Computed values

At the r²SCAN+rVV10 level, alpha-RhBi$_{4}$ shows a cell volume per atom of 28.2 Å³ per atom.